Calculated properties

* tetragonal Li2BaHfS4 in I-42m: harmonic phonons in HSE06 (as a correction to r2SCAN's) lowest ω_opt(Γ) from HSE06 (< 0 if imaginary) 83 cm^-1, highest zone-centre mode wavenumber from HSE06 neglecting LO/TO splitting 372 cm^-1, phonon ω_min over cell-doubling q (HSE06, < 0 if imaginary) 52 cm^-1, wavenumber of the largest imaginary mode at the HSE06 level (written as negative, 0 if absent) 0 cm^-1, upper limit of the phonon spectrum calculated with HSE06 412 cm^-1, first moment of the normalized HSE06 phonon DOS 200 cm^-1